{"formula": "amorphous 1:2:1 indium-gallium-zinc oxide", "case": "Zn atom (bonded to 4 O; 2.89 Å from the defect) at an O vacancy (charge 0; the missing O was bonded to 1 In and 2 Ga; nearest metals Ga at 1.5 Å, Ga at 1.6 Å, In at 2.3 Å, Zn at 2.9 Å and Zn at 2.9 Å)", "xc": "HSE06 on r²SCAN geometries", "remark": "such values missed their lab check; a learned potential made the glass", "C_Q(⁶⁷Zn) [MHz]": 17.4}
{"formula": "amorphous 5:1:3 indium-gallium-zinc oxide", "case": "Zn atom (neighbours O at 1.98, 2.02 and 2.04 Å; H at 1.70 Å; nearest metal Zn at 2.92 Å; 1.7 Å from the defect) at an O vacancy holding one H (charge +1; as H on metal; the missing O was bonded to 2 In and 2 Zn; nearest metals In at 1.9 Å, Zn at 2.0 Å, Zn at 2.4 Å, In at 2.6 Å and Ga at 3.5 Å)", "xc": "LAK on r²SCAN geometries", "remark": "such values missed their lab check; a learned potential made the glass", "C_Q(⁶⁷Zn) [MHz]": -14.3, "EFG tensor asymmetry": 0.52}
{"formula": "non-crystalline In-Zn oxide of metal composition In:Zn = 1:5", "case": "Zn atom (bonded to 4 O; 2.66 Å from the defect) at interstitial H (charge -1; as H on metal; nearest metals In at 1.8 Å, Zn at 2.7 Å, In at 2.8 Å, Zn at 2.9 Å and Zn at 2.9 Å)", "xc": "HSE06 on r²SCAN geometries", "remark": "such values missed their lab check; a learned potential made the glass; usually not the lowest form at this charge; includes a lasting rearrangement of the glass", "C_Q(⁶⁷Zn) [MHz]": -21.9}
{"formula": "non-crystalline Ga-Zn oxide of metal composition Ga:Zn = 1:2", "case": "Zn atom (bonded to 3 O and 1 H; to 4 O without the defect; 1.70 Å from the defect) at interstitial H (charge -1; as H on metal; nearest metals Zn at 1.7 Å, Zn at 1.7 Å, Zn at 2.6 Å, Ga at 2.7 Å and Zn at 2.7 Å)", "xc": "LAK on r²SCAN geometries", "remark": "such values missed their lab check; a learned potential made the glass; usually not the lowest form at this charge", "C_Q(⁶⁷Zn) [MHz]": 19.2}
{"formula": "amorphous In-Zn oxide (In:Zn = 2:1)", "case": "Zn atom (neighbours O at 1.96, 2.00 and 2.03 Å; H at 1.64 Å; nearest metal Zn at 2.92 Å; 1.64 Å from the defect) at two interstitial H from a split H2 (charge 0; as one H on metal and a hydroxyl; the metals nearest to either H are Zn at 1.6 Å, Zn at 1.7 Å, In at 2.6 Å, Zn at 2.6 Å and In at 2.6 Å)", "xc": "r2SCAN", "remark": "such values missed their lab check; a learned potential made the glass", "C_Q(⁶⁷Zn) [MHz]": -15.5, "EFG tensor asymmetry": 0.43}
{"formula": "non-crystalline Ga-Zn oxide of metal composition Ga:Zn = 1:5", "case": "Zn atom (bonded to 4 O at 1.89 to 2.05 Å), quenched structure 3, no defects", "xc": "r2SCAN", "remark": "such values missed their lab check; a learned potential made the glass", "C_Q(⁶⁷Zn) [MHz]": -16.3, "EFG tensor asymmetry": 0.80}
{"formula": "non-crystalline In-Zn oxide of metal composition In:Zn = 1:2", "case": "Zn atom (bonded to 4 O; 4.00 Å from the defect) at interstitial H (charge -1; as H on metal; nearest metals Zn at 1.6 Å, In at 2.2 Å, Zn at 2.4 Å, Zn at 3.1 Å and In at 3.3 Å)", "xc": "LAK on r²SCAN geometries", "remark": "such values missed their lab check; a learned potential made the glass; usually not the lowest form at this charge", "C_Q(⁶⁷Zn) [MHz]": -14.7}
{"formula": "amorphous 1:1:4 indium-gallium-zinc oxide", "case": "Zn atom (bonded to 4 O; 3.89 Å from the defect) at an O vacancy with one H 2.9 Å away (charge -1; as H on metal; the missing O was bonded to 4 Zn; the metals nearest to the vacant site are Zn at 1.1 Å, Zn at 1.6 Å, Zn at 2.2 Å, Zn at 3.2 Å and Zn at 3.3 Å)", "xc": "HSE06 on r²SCAN geometries", "remark": "such values missed their lab check; a learned potential made the glass; metals trap two of the electrons, and in HSE06 such forms are almost never as stable as charge +1; includes a lasting rearrangement of the glass", "C_Q(⁶⁷Zn) [MHz]": 35.1}
{"formula": "amorphous In-Zn oxide (In:Zn = 1:3)", "case": "Zn atom (bonded to 5 O; to 4 O without the defect; 3.95 Å from the defect) at an O vacancy holding one H (charge +1; as H on metal; the missing O was bonded to 1 In and 3 Zn; nearest metals In at 1.8 Å, Zn at 2.1 Å, Zn at 2.2 Å, Zn at 2.2 Å and In at 3.3 Å)", "xc": "r2SCAN", "remark": "such values missed their lab check; a learned potential made the glass", "C_Q(⁶⁷Zn) [MHz]": -21.3, "EFG tensor asymmetry": 0.71}
{"formula": "amorphous InGaZnO4 (cooled at 270 K/ps)", "case": "Zn atom (bonded to 4 O; 3.01 Å from the defect) at an O vacancy with one H 4.0 Å away (charge +1; as H on metal; the missing O was bonded to 1 In and 2 Zn; the metals nearest to the vacant site are Zn at 1.8 Å, In at 2.2 Å, Zn at 2.3 Å, In at 2.8 Å and Ga at 3.1 Å)", "xc": "r2SCAN", "remark": "such values missed their lab check; a learned potential made the glass; includes a lasting rearrangement of the glass", "C_Q(⁶⁷Zn) [MHz]": 22.9, "EFG tensor asymmetry": 0.14}
{"formula": "non-crystalline In-Zn oxide of metal composition In:Zn = 1:1", "case": "Zn atom (bonded to 4 O; 3.11 Å from the defect) at an O vacancy holding one H (charge -1; as H on metal; the missing O was bonded to 1 In and 2 Zn; nearest metals Zn at 1.7 Å, In at 1.9 Å, Zn at 2.0 Å, Zn at 3.1 Å and Zn at 3.4 Å)", "xc": "LAK on r²SCAN geometries", "remark": "such values missed their lab check; a learned potential made the glass; it may ionize in a larger cell; metals trap two of the electrons, and in HSE06 such forms are almost never as stable as charge +1", "C_Q(⁶⁷Zn) [MHz]": 20.4}
{"formula": "non-crystalline In-Zn oxide of metal composition In:Zn = 5:1", "case": "Zn atom (bonded to 4 O; 3.83 Å from the defect) at an O vacancy (charge 0; the missing O was bonded to 3 In; nearest metals In at 1.7 Å, In at 1.8 Å, In at 2.1 Å, In at 3.5 Å and In at 3.8 Å)", "xc": "HSE06 on r²SCAN geometries", "remark": "such values missed their lab check; a learned potential made the glass; it may ionize in a larger cell; the sign means little, as η is near 1", "C_Q(⁶⁷Zn) [MHz]": -16.3}
{"formula": "non-crystalline Ga-Zn oxide of metal composition Ga:Zn = 2:1", "case": "Zn atom (bonded to 4 O; 3.54 Å from the defect) at an O vacancy (charge +2; the missing O was bonded to 2 Ga and 1 Zn; nearest metals Ga at 2.3 Å, Zn at 2.3 Å, Ga at 2.4 Å, Ga at 3.1 Å and Ga at 3.4 Å)", "xc": "LAK on r²SCAN geometries", "remark": "such values missed their lab check; a learned potential made the glass", "C_Q(⁶⁷Zn) [MHz]": -22.3}
{"formula": "amorphous 2:1:2 indium-gallium-zinc oxide", "case": "Zn atom (bonded to 4 O; 2.28 Å from the defect) at interstitial H (charge +1; as a hydroxyl; nearest metals Zn at 2.3 Å, Ga at 2.5 Å, Zn at 2.5 Å, In at 2.7 Å and Ga at 2.9 Å)", "xc": "LAK on r²SCAN geometries", "remark": "such values missed their lab check; a learned potential made the glass", "C_Q(⁶⁷Zn) [MHz]": 25.3}
{"formula": "amorphous 1:3:6 indium-gallium-zinc oxide", "case": "Zn atom (bonded to 5 O; 3.73 Å from the defect) at an O vacancy holding one H (charge -1; as H on metal; the missing O was bonded to 1 In, 1 Ga and 2 Zn; nearest metals Zn at 1.5 Å, Ga at 1.7 Å, Zn at 2.0 Å, In at 2.6 Å and Ga at 3.5 Å)", "xc": "HSE06 on r²SCAN geometries", "remark": "such values missed their lab check; a learned potential made the glass; metals trap two of the electrons, and in HSE06 such forms are almost never as stable as charge +1; the sign means little, as η is near 1", "C_Q(⁶⁷Zn) [MHz]": -5.2}
{"formula": "amorphous 2:1:3 indium-gallium-zinc oxide", "case": "Zn atom (bonded to 4 O; 3.95 Å from the defect) at an O vacancy holding one H (charge +1; as H on metal; the missing O was bonded to 3 In and 1 Zn; nearest metals In at 2.0 Å, In at 2.1 Å, Zn at 2.5 Å, In at 2.6 Å and Zn at 3.2 Å)", "xc": "r2SCAN", "remark": "such values missed their lab check; a learned potential made the glass", "C_Q(⁶⁷Zn) [MHz]": -25.0, "EFG tensor asymmetry": 0.80}